Computed values

Crystal, System, Functional, Remark, Result
InGaZnO4 in a low-density amorphous state at 5.24 g/cm³, "In atom (bonded to 4 O at 2.02 to 2.17 Å), pristine, quenched model 4", LAK on r2SCAN geometries, "such values missed their lab check, which had only other elements; a learned potential made the glass", C_Q(¹¹⁵In) 321 MHz
"amorphous multicomponent oxide with In, Ga and Zn cations in a mole ratio of 4:2:3", "In atom (bonded to 5 O and 1 H; to 6 O without the defect; 2.23 Å from the defect) at an O vacancy holding one H (charge -1; as H on metal; the missing O was bonded to 3 In and 1 Zn; nearest metals In at 2.2 Å, In at 2.2 Å, Zn at 2.3 Å, In at 2.3 Å and Ga at 3.2 Å)", HSE06 on r2SCAN geometries, "such values missed their lab check, which had only other elements; a learned potential made the glass; it may ionize in a larger cell; metals trap two of the electrons, and in HSE06 such forms are almost never as stable as charge +1", C_Q(¹¹⁵In) 277 MHz
"amorphous multicomponent oxide with In, Ga and Zn cations in a mole ratio of 2:1:1", "In atom (bonded to 5 O; 3.68 Å from the defect) at an O vacancy holding one H (charge -1; as H on metal; the missing O was bonded to 3 In and 1 Ga; nearest metals In at 1.8 Å, In at 2.4 Å, Ga at 2.6 Å, In at 3.5 Å and In at 3.6 Å)", r²SCAN, "such values missed their lab check, which had only other elements; a learned potential made the glass; it may ionize in a larger cell; metals trap two of the electrons, and in HSE06 such forms are almost never as stable as charge +1; includes a lasting rearrangement of the glass", C_Q(¹¹⁵In) -86 MHz; electric-field-gradient (EFG) asymmetry η 0.56